| formula | space group | method | result |
|---|---|---|---|
| Ti4ZrC5 | R-3m | r2SCAN meta-GGA | mass density 5.30 g cm⁻³; E_hull (compound itself excluded from the hull) 47 meV per atom; atomization energy per atom 7.19 eV per atom; density of states at the Fermi energy 0.13 per eV per atom |
| Zn2BaSb2 | Pnma | HSE06+D3 | volume 26 Å³ per atom |